Simulation summary

Q: What does DD-r2SCAN give for a F–H defect pair (F_{O}–H_{i}) in m-hafnium oxide (3-fold Hf-coordinated O site, mean distance 2.08 Å, total magnetic moment 1 μB for q = +1 and 0 μB for q = 0, metastable configuration for q = 0) (remark: one charge is never the lowest (negative U); a lower electronic state was found; such values missed their lab check)?
A: The vertical photoionization energy (electron release from charge 0) is 1.43 eV.